DFT results

H_i near the o-HfO2(100)/a-SiO2 interface, within amorphous SiO2, 1.9 Å off interface 1, attached to 1 O in charge state q = +1, to 1 Si in charge state q = -1 | r2SCAN (remark: one site in one model; shallow levels aren't counted; its depth differs with its charge) | lowest-energy charge state with the Fermi level at the valence-band maximum of orthorhombic HfO2: 1 e | stable charge state (E_F at CBM of orthorhombic HfO2): -1 e